Calculated properties

Compound	Space group	Functional	Remark	Result
rhombohedral Bi8Te3	R-3m	r²SCAN+rVV10	may be too low, without LO-TO splitting	highest phonon frequency 135 cm-1
monoclinic BaMo2TeO9	P21	r2SCAN	-	highest phonon frequency 946 cm-1; highest longitudinal phonon frequency at gamma 946 cm-1; mean phonon frequency 365 cm-1; Debye temperature of the mean phonon frequency 701 K; widest phonon gap 65 cm-1; zero point energy 68.0 meV/atom
tetragonal EuHCl	P4/nmm	r2SCAN	-	highest phonon frequency 1051 cm-1; highest longitudinal phonon frequency at gamma 1051 cm-1; mean phonon frequency 379 cm-1; Debye temperature of the mean phonon frequency 727 K; widest phonon gap 604 cm-1; zero point energy 70.5 meV/atom
Rb2Pd3S4	Fmmm	r2SCAN	-	highest phonon frequency 356 cm-1; mean phonon frequency 174 cm-1; Debye temperature of the mean phonon frequency 333 K; widest phonon gap 42 cm-1; zero point energy 32.3 meV/atom; isochoric specific heat at 298 K 0.336 J/(g K)
monoclinic Ba2ZnBiAs	P21/m	r²SCAN+rVV10	-	highest phonon frequency 265 cm-1; highest longitudinal phonon frequency at gamma 265 cm-1; mean phonon frequency 98 cm-1; Debye temperature of the mean phonon frequency 188 K; widest phonon gap 85 cm-1; zero point energy 18.3 meV/atom
rhombohedral Ba3(AsO4)2	R-3m	r2SCAN	-	highest phonon frequency 890 cm-1; highest longitudinal phonon frequency at gamma 890 cm-1; mean phonon frequency 328 cm-1; Debye temperature of the mean phonon frequency 630 K; widest phonon gap 314 cm-1; zero point energy 61.1 meV/atom
monoclinic PdGeSeS2	C2/m	r²SCAN+rVV10	-	highest phonon frequency 419 cm-1; highest longitudinal phonon frequency at gamma 416 cm-1; mean phonon frequency 210 cm-1; Debye temperature of the mean phonon frequency 404 K; widest phonon gap 21 cm-1; zero point energy 39.1 meV/atom
trigonal NiS2O6F2	P-3	r²SCAN+U+rVV10	-	highest phonon frequency 1349 cm-1; highest longitudinal phonon frequency at gamma 1349 cm-1; mean phonon frequency 505 cm-1; Debye temperature of the mean phonon frequency 969 K; widest phonon gap 224 cm-1; zero point energy 93.9 meV/atom
SrB2S4	R-3	r2SCAN	-	highest phonon frequency 965 cm-1; highest longitudinal phonon frequency at gamma 964 cm-1; mean phonon frequency 346 cm-1; Debye temperature of the mean phonon frequency 663 K; widest phonon gap 339 cm-1; zero point energy 64.3 meV/atom
rhombohedral MgMnIn4S8	R3m	r2SCAN	may be too low, without LO-TO splitting	highest phonon frequency 387 cm-1
TaO2	I41/a	r2SCAN	-	highest phonon frequency 779 cm-1; mean phonon frequency 359 cm-1; Debye temperature of the mean phonon frequency 689 K; widest phonon gap 82 cm-1; zero point energy 66.8 meV/atom; isochoric specific heat at 298 K 0.268 J/(g K)
orthorhombic perovskite NaZnF3	-	r2SCAN	-	highest phonon frequency 509 cm-1; mean phonon frequency 237 cm-1; Debye temperature of the mean phonon frequency 454 K; widest phonon gap 25 cm-1; zero point energy 44.0 meV/atom; isochoric specific heat at 298 K 0.758 J/(g K)